First-principles data

formula  space group  system  theory  remark  formation energy relative to the most stable C site in the extreme Zr-rich limit, where a native defect has zero formation energy [eV]  formation energy relative to the most stable C site in the extreme Si-rich limit, where a native defect has zero formation energy [eV]  formation energy relative to the most stable C site, at the midpoint of the chemical potential range [eV]
Zr₂Si  No. 140  C replacing Si  RPBE  not checked against measurements  0.00  2.32  0.48